Relaxed structures from a DFT study of interstitial O near the interface of Si2N2O on Si(001)

They can include metastable forms and reference structures, such as a clean host or a free molecule. Learned potentials proposed many of the starting structures, and made any amorphous part.

A periodic cell (H16N100O51Si322), relaxed in HSE06:
489
Lattice="11.5491 11.5491 0 -11.5491 11.5491 0 -0.0578 0.2343 28.0609" pbc="T T T"
O -4.205 7.475 0.089
O 7.336 7.489 0.099
N 11.302 11.739 0.143
N -0.216 11.771 0.16
N -8.043 14.835 0.388
N 3.504 14.873 0.37
Si -4.96 11.438 0.621
Si -2.041 3.901 0.732
Si 6.536 11.492 0.675
Si -2.049 15.45 0.731
Si -5.665 7.614 0.855
Si 5.875 7.619 0.868
Si 1.364 7.748 0.914
Si -10.199 11.838 0.857
Si 1.383 11.876 0.892
Si 5.1 15.235 0.943
Si 1.351 19.295 0.906
Si -1.071 7.802 1.015
Si -1.835 11.637 0.969
Si 9.692 11.637 0.973
Si -6.449 15.198 0.967
Si -1.085 19.346 1.015
Si 2.077 15.563 1.142
Si 2.09 3.984 1.168
Si -9.661 9.783 2.034
Si 1.895 9.805 2.042
Si -5.694 13.227 2.024
Si -1.923 5.862 2.095
Si -5.579 9.625 2.085
Si 5.957 9.648 2.097
Si 5.813 13.354 2.127
Si -1.937 17.409 2.099
Si 5.57 5.704 2.209
Si 5.586 17.252 2.195
Si -2.017 2.05 2.256
Si -1.786 9.677 2.26
Si -2.038 13.598 2.254
Si -1.798 21.224 2.26
Si 1.635 2.005 2.369
Si 1.93 5.969 2.381
Si 1.666 13.631 2.413
Si 1.914 17.52 2.37
Si -7.737 13.168 3.265
Si -7.649 9.708 3.36
Si 3.9 9.838 3.375
Si -3.905 5.812 3.455
Si 3.8 13.494 3.491
Si -3.92 17.367 3.46
Si -0.071 5.78 3.607
Si -3.764 9.612 3.568
Si 7.779 9.623 3.574
Si 0.096 9.752 3.623
Si -3.955 13.513 3.587
Si 7.63 13.541 3.598
Si -0.081 17.322 3.606
Si 0.089 21.292 3.618
Si 3.828 6.112 3.714
Si -0.199 13.592 3.742
Si 3.822 17.476 3.691
Si -0.185 2.024 3.751
O -7.425 14.678 3.835
Si -3.877 3.939 4.904
Si -3.865 7.704 4.917
Si -0.014 7.772 4.924
Si -7.687 7.884 4.916
Si 3.866 8.037 4.938
Si -7.72 11.52 4.891
Si -3.847 11.572 4.913
Si 3.826 11.644 4.896
Si 7.698 11.586 4.917
Si 3.828 15.444 4.873
Si -3.906 15.481 4.896
Si -3.871 19.261 4.922
Si -0.021 19.313 4.921
Si -0.067 3.946 5.045
Si 3.862 4.207 5.042
Si -0.037 11.631 5.017
Si 11.509 11.614 5.022
Si -0.08 15.495 5.054
Si -2.002 3.938 6.336
Si 1.907 3.929 6.307
Si -5.781 7.814 6.299
Si -1.944 7.755 6.301
Si 1.922 7.818 6.282
Si 5.771 7.841 6.314
Si -9.624 11.62 6.295
Si -5.789 11.619 6.253
Si -1.97 11.597 6.339
Si 1.922 11.638 6.302
Si 5.758 11.632 6.262
Si 9.576 11.596 6.342
Si -2.023 15.484 6.33
Si 1.923 15.452 6.274
Si 5.742 15.498 6.251
Si -5.766 15.563 6.347
Si -1.949 19.305 6.303
Si 1.919 19.341 6.274
Si 1.935 5.864 7.637
Si -5.794 13.573 7.615
Si 5.763 13.576 7.616
Si 1.937 17.384 7.614
Si 5.736 17.403 7.638
Si -1.958 5.846 7.69
Si 5.763 5.911 7.701
Si -9.653 9.705 7.661
Si -5.787 9.737 7.667
Si -1.973 9.681 7.69
Si 1.892 9.722 7.669
Si 9.575 9.68 7.693
Si 5.766 9.753 7.679
Si -1.972 13.549 7.667
Si 9.584 13.549 7.668
Si -9.618 13.553 7.65
Si 1.919 13.559 7.659
Si -1.966 17.392 7.689
Si -0.014 2.007 8.993
Si -3.897 5.843 9.027
Si 0.006 5.822 8.996
Si 3.824 5.839 9.033
Si -7.721 9.724 9.02
Si -0.025 9.705 9.03
Si 3.828 9.732 9.026
Si -7.702 13.582 9.001
Si -3.895 13.562 9.016
Si -0.024 13.561 8.998
Si 3.847 13.584 8.997
Si 7.66 13.568 9.017
Si 0.007 17.355 8.98
Si 3.823 17.376 9.013
Si -0.021 21.246 9.025
Si -3.892 9.729 9.057
Si 7.662 9.739 9.067
Si -3.874 17.418 9.066
Si 0.001 7.739 10.334
Si 3.824 7.776 10.345
Si 0.004 19.277 10.323
Si 3.825 19.313 10.331
Si -0.016 0.102 10.364
Si -0.002 3.908 10.397
Si -3.903 7.773 10.36
Si 7.658 7.794 10.388
Si -7.713 11.683 10.368
Si -3.889 11.676 10.411
Si -0.021 11.656 10.369
Si 3.836 11.689 10.371
Si 7.663 11.684 10.415
Si -7.732 15.465 10.421
Si -3.888 15.462 10.417
Si -0.008 15.457 10.4
Si 3.816 15.464 10.418
Si 7.663 15.463 10.415
Si -1.938 7.74 11.642
Si -5.829 7.735 11.705
Si 5.721 7.741 11.716
Si 1.915 7.772 11.701
Si -9.637 11.72 11.723
Si -1.937 11.664 11.731
Si 1.911 11.724 11.724
Si 9.618 11.667 11.73
Si -1.923 19.294 11.653
Si 1.918 19.314 11.691
Si -1.935 3.902 11.762
Si 1.894 3.907 11.817
Si -5.822 11.685 11.773
Si 5.728 11.689 11.775
Si -5.815 15.441 11.794
Si -1.938 15.45 11.766
Si 5.734 15.44 11.791
Si 1.893 15.456 11.815
Si -9.642 9.748 12.951
Si -5.853 9.684 12.986
Si -1.924 9.665 12.951
Si 5.696 9.69 12.993
Si 1.906 9.755 12.957
Si -1.916 21.22 12.957
Si -1.973 5.868 13.059
Si 1.921 5.88 13.116
Si -5.804 17.376 13.115
Si -1.973 17.417 13.061
Si 1.921 17.428 13.114
Si 5.745 17.375 13.111
Si -1.891 1.992 13.179
Si -1.894 13.539 13.181
Si -9.661 13.551 13.261
Si -5.83 13.567 13.254
Si 1.888 13.553 13.263
Si 5.719 13.57 13.255
Si -3.881 9.551 14.203
Si 7.671 9.553 14.205
Si -7.776 9.702 14.335
Si 3.772 9.705 14.341
Si 0.001 9.834 14.28
Si 0.007 21.386 14.283
Si -0.055 5.999 14.389
Si -0.055 17.547 14.389
Si -3.875 5.785 14.462
Si 3.85 5.808 14.508
Si -3.819 13.496 14.524
Si 7.732 13.497 14.523
Si -3.875 17.336 14.465
Si 3.851 17.357 14.505
Si -0.032 2.046 14.69
Si -7.761 13.538 14.705
Si 3.788 13.539 14.707
Si -0.033 13.595 14.691
Si -3.892 11.374 15.59
Si 7.657 11.375 15.592
Si -3.947 7.758 15.726
Si 3.775 7.81 15.72
Si -0.019 8.005 15.665
Si -3.948 19.308 15.728
Si 3.775 19.358 15.717
Si -0.02 19.554 15.664
Si 0.001 4.196 15.847
Si 0.001 15.745 15.848
Si -3.738 3.899 15.895
Si -7.754 11.442 15.907
Si 3.795 11.445 15.912
Si -0.108 11.498 15.943
Si -3.738 15.448 15.896
Si -0.108 23.05 15.944
Si 3.806 4.006 16.079
Si 3.808 15.557 16.079
Si -1.993 8.232 16.903
Si -5.705 10.69 16.89
Si 5.844 10.69 16.894
Si -1.994 19.781 16.904
Si 1.853 7.867 17.084
Si -5.895 8.177 17.053
Si 5.653 8.177 17.056
Si 1.852 19.417 17.08
Si -2.182 11.126 17.159
Si 9.366 11.126 17.161
Si -5.656 15.217 17.225
Si 5.894 15.216 17.225
Si -1.822 4.432 17.305
Si 1.8 4.643 17.324
Si -9.719 11.106 17.261
Si 1.829 11.104 17.264
Si -1.823 15.983 17.306
Si 1.801 16.193 17.323
N 1.689 6.302 18.026
N 1.907 9.445 17.983
N -2.445 9.597 18.041
N 9.1 9.598 18.041
O -2.26 12.558 17.999
O 9.287 12.556 18.004
N 1.687 17.853 18.023
N 1.905 20.996 17.978
H -1.502 3.363 18.271
N -5.464 13.742 18.256
N 6.085 13.742 18.258
H -1.501 14.914 18.272
O -6.223 7.256 18.414
O 5.325 7.256 18.418
O 1.497 3.497 18.48
Si -1.778 6.59 18.452
O 1.501 15.046 18.478
Si -1.78 18.142 18.454
N -9.609 12.207 18.607
N 1.938 12.205 18.611
N -5.246 16.236 18.622
N 6.307 16.236 18.62
Si -5.393 12.045 18.72
Si 6.155 12.044 18.725
N -3.285 7.164 19.079
N -3.288 18.714 19.081
Si 1.732 2.206 19.42
Si 5.499 5.972 19.418
Si 1.734 13.756 19.42
Si 5.502 17.522 19.415
Si -3.243 8.857 19.466
Si 8.302 8.858 19.467
Si -2.699 13.01 19.48
Si 8.848 13.007 19.485
Si -4.909 14.807 19.502
Si 6.642 14.807 19.503
N -0.525 7.039 19.635
N -6.689 11.213 19.597
N 4.86 11.212 19.604
N -0.528 18.592 19.636
Si 1.118 6.55 19.68
Si 1.663 9.448 19.688
Si -8.23 11.89 19.71
Si 3.319 11.889 19.714
Si 1.116 18.103 19.677
Si 1.66 21 19.682
H -3.643 6.685 19.898
O -4.726 9.395 19.921
O 6.82 9.394 19.928
N -4.051 12.031 19.866
N 7.494 12.03 19.873
H -3.645 18.235 19.902
N 4.107 5.13 19.995
O 0.089 9.645 20.037
N -8.176 13.599 19.966
N 3.374 13.598 19.967
N -3.307 14.566 19.96
N 8.243 14.564 19.962
N 4.109 16.68 19.99
O 0.086 21.198 20.031
N 2.112 7.901 20.338
N 2.109 19.455 20.334
O -1.425 12.723 20.437
O 10.122 12.719 20.441
N -9.019 10.62 20.604
N 2.532 10.619 20.611
Si -0.699 8.39 20.715
Si -6.029 10.015 20.741
Si -7.43 14.961 20.66
Si 4.119 14.964 20.657
Si -0.702 19.945 20.714
N 1.342 5.308 20.783
O -5.283 6.474 20.82
Si 5.516 10.013 20.751
O -5.84 14.665 20.839
O 5.71 14.669 20.84
N 1.343 16.861 20.778
O -5.286 18.02 20.824
N 0.808 2.488 20.934
N -2.315 8.791 20.93
N 0.809 14.042 20.931
N -2.318 20.346 20.929
Si 2.999 5.47 21.241
Si 3 17.024 21.234
N -6.815 8.594 21.425
N 4.731 8.59 21.435
Si -0.704 2.065 21.586
Si -4.05 11.884 21.582
Si 7.492 11.886 21.588
Si -0.702 13.618 21.583
Si -3.114 3.259 21.676
Si -3.114 14.807 21.674
O -1.505 3.49 21.781
Si 1.344 3.895 21.79
Si 3.08 8.127 21.804
O -1.505 15.042 21.778
Si 1.343 15.45 21.785
Si 3.083 19.682 21.797
N 3.06 3.877 21.877
N 3.06 15.431 21.872
N -5.519 11.14 21.978
N 6.026 11.138 21.991
H -3.854 4.43 22.122
Si -5.641 7.45 22.098
Si 5.905 7.443 22.105
H -3.856 15.977 22.123
O -0.035 8.163 22.182
O -0.038 19.724 22.182
Si -9.124 10.775 22.278
Si 2.424 10.771 22.285
N -2.834 10.973 22.329
N 8.708 10.975 22.335
N 3.068 6.579 22.512
Si -2.861 9.29 22.47
Si 8.681 9.29 22.469
N -3.504 13.313 22.478
N 8.041 13.315 22.482
N 3.07 18.134 22.504
N -4.377 8.472 22.733
N 7.17 8.465 22.736
O -7.934 11.727 22.714
O 3.614 11.713 22.742
O -10.466 11.431 22.834
O 1.084 11.432 22.839
N 2.581 9.247 22.986
N -8.959 9.254 22.983
N -0.797 1.415 23.205
Si -6.415 11.876 23.208
Si 5.134 11.872 23.228
N -0.792 12.969 23.201
N 0.803 4.25 23.439
Si -2.403 12.261 23.393
Si 9.138 12.262 23.401
N -6.384 13.584 23.391
N 5.164 13.583 23.389
H -5.509 14.087 23.416
H 6.04 14.084 23.409
N 0.8 15.811 23.431
N -6.165 6.389 23.464
N 5.382 6.381 23.471
H -4.758 8.81 23.615
H 6.796 8.794 23.625
Si -0.457 8.057 23.742
Si -0.463 19.616 23.742
Si 0.812 1.086 23.884
O -3.602 6.046 23.867
N -1.813 9.12 23.902
Si 0.816 12.642 23.882
O -3.612 17.587 23.881
N -1.826 20.671 23.902
Si 3.775 5.969 23.991
N -1.021 6.485 23.956
N -9.354 13.677 23.97
N 2.195 13.689 23.955
Si 3.776 17.527 23.984
N -1.031 18.044 23.954
Si -7.682 14.149 24.311
Si 3.865 14.16 24.299
N 3.492 4.312 24.448
Si -0.235 5.086 24.43
N 3.49 15.871 24.438
Si -0.241 16.645 24.422
Si -5.021 5.979 24.616
Si 2.178 9.34 24.642
Si -5.031 17.513 24.628
Si 2.184 20.897 24.638
Si 1.887 3.683 24.687
Si 1.885 15.242 24.675
Si -2.345 5.928 24.834
N 0.872 8.191 24.841
N -6.136 11.351 24.797
N 5.408 11.36 24.826
Si -2.349 17.485 24.84
N 0.87 19.754 24.837
H -9.795 10.682 24.933
H 1.737 10.671 24.94
N -3.01 11.569 24.893
N 8.519 11.572 24.899
N -1.676 4.345 25.031
N -1.678 15.902 25.03
H -6.325 10.408 25.105
H 5.195 10.422 25.137
Si -2.328 10.037 25.269
Si 9.192 10.032 25.264
O -5.017 16.027 25.273
O 6.549 16.043 25.262
N 3.206 6.788 25.405
O -10.996 12.254 25.441
O 0.573 12.269 25.443
N 3.202 18.345 25.396
O -8.116 9.3 25.745
O 3.433 9.296 25.743
O -5.109 7.144 25.755
O 6.426 7.122 25.774
N 0.696 5.496 25.868
Si 1.511 6.965 25.872
N 0.686 17.061 25.86
Si 1.507 18.525 25.863
N -7.417 13.609 25.977
N 4.121 13.632 25.967
O -3.444 9.191 26.108
O 8.071 9.189 26.098
Si -6.119 12.51 26.056
Si 5.415 12.536 26.07
N -4.677 13.496 26.15
N 6.862 13.512 26.143
O -2.643 6.675 26.245
O -1.117 10.491 26.261
N -1.745 13.29 26.319
N 9.787 13.283 26.321
N 1.636 14.786 26.339
O -2.649 18.233 26.251
O -1.145 22.024 26.256
N 1.645 3.223 26.352
Si -3.275 12.524 26.355
Si 8.25 12.531 26.366
Si -1.784 3.426 26.458
Si -0.564 12.027 26.533
Si 10.958 12.009 26.521
Si -1.785 14.981 26.456
Si -3.845 7.712 26.597
Si -4.674 15.16 26.625
Si 6.882 15.175 26.616
Si -3.861 19.26 26.605
Si 3.535 19.493 26.649
Si 3.536 7.943 26.652
Si 2.941 13.981 27.149
Si -8.605 13.952 27.156
Si 0.81 4.399 27.272
Si 0.8 15.963 27.257
N -3.17 3.873 27.382
N 1.977 7.656 27.392
O -6.065 11.606 27.419
N -3.173 15.421 27.379
N 1.973 19.206 27.387
O 5.442 11.681 27.465
O -5.752 15.746 27.636
O 5.796 15.767 27.612
N -0.753 3.974 27.704
O -6.852 8.002 27.734
O 4.694 8.016 27.741
H -1.536 8.171 27.665
N -0.759 15.535 27.704
H -1.552 19.721 27.666
O -9.153 12.526 27.777
O 2.408 12.563 27.795
N -3.368 11.796 27.97
N 8.132 11.838 28.002
